DFT results

Calculations on Ti₂TaCr in P4/mmm, No. 123 with MACE-MPA-0 (machine-learned potential) yield a Hill-averaged shear modulus GH of 37.51 GPa, an E_VRH of 104.0 GPa, a stiffness matrix element C11 of 214.1 GPa, a stiffness matrix element C12 of 101.0 GPa, a stiffness matrix element C13 of 122.8 GPa and a stiffness matrix element C33 of 254.8 GPa. Calculations on Hf3Sc3CoSb2 in P-62m with PET-OMat-S (machine-learned potential) yield a Hill-averaged shear modulus GH of 46.28 GPa, an E_VRH of 118.8 GPa, a stiffness matrix element C11 of 153.8 GPa, a stiffness matrix element C12 of 62.69 GPa, a stiffness matrix element C13 of 69.63 GPa and a stiffness matrix element C33 of 117.8 GPa.